Computed values

## rock-salt TiC in Fm-3m, +2% uniaxial strain along [111], other dimensions held
GFN1-xTB (tight binding) results
energy relative to the unstrained cell: 5.597 meV/atom
uniaxial stress, positive in tension: 8.673 GPa

## Ge3Si2 in R-3m, +4.5% (0001) biaxial strain, out-of-plane dimension fixed
GFN1-xTB (tight binding) results
energy relative to the unstrained cell: 43.93 meV/atom
mean in-plane stress, positive in tension: 5.700 GPa

## NaCl-type SrSe, under biaxial strain of -1.2% in the (001) plane
AM05 results
energy relative to the unstrained cell: 2.967 meV/atom
mean in-plane stress, positive in tension: -1.445 GPa

## herzenbergite (SnS), [001] axis strained uniaxially by +2%
PET-OMat-S (machine-learned potential) results
energy relative to the unstrained cell: 0.194 meV/atom
uniaxial stress, positive in tension: 0.150 GPa

## AlBiO3 in C2/m, +1% biaxial strain in the (001) plane
r2SCAN+D4 results
energy relative to the unstrained cell: 1.261 meV/atom
mean in-plane stress, positive in tension: 1.694 GPa

## GeSi9C2 in Pmm2, [100] axis strained uniaxially by +1.6%
HSE06 hybrid DFT results
energy relative to the unstrained cell: 2.673 meV/atom
uniaxial stress, positive in tension: 3.155 GPa

## PbSiO3 in Pm-3m, under biaxial strain of -3% in the (001) plane
BLYP results
energy relative to the unstrained cell: 13.13 meV/atom
mean in-plane stress, positive in tension: -6.610 GPa

## GaAlSeS in P3m1, -2% biaxial strain in the (0001) plane
DFT-LDA results
energy relative to the unstrained cell: 7.142 meV/atom
mean in-plane stress, positive in tension: -2.619 GPa

## Ca2AuBi in Fm-3m, under biaxial strain of -2.25% in the (001) plane
GGA-PBEsol results
energy relative to the unstrained cell: 9.188 meV/atom
mean in-plane stress, positive in tension: -2.466 GPa

## wurtzite ZnO in P6_3mc, applied [0001]–[1-100] shear of +4.5%
GGA-PBEsol results
energy relative to the unstrained cell: 2.672 meV/atom
shear stress: 1.595 GPa

## Sc3S4 in I4/mmm, -0.8% biaxial strain in the (100) plane
PET-MAD-S 1.6 (machine-learned potential) results
energy relative to the unstrained cell: 1.702 meV/atom
mean in-plane stress, positive in tension: -1.742 GPa

## SnPtS2Se2 in P-3m1, under biaxial strain of -2% in the (0001) plane
r2SCAN+D3(BJ) results
energy relative to the unstrained cell: 9.455 meV/atom
mean in-plane stress, positive in tension: -3.421 GPa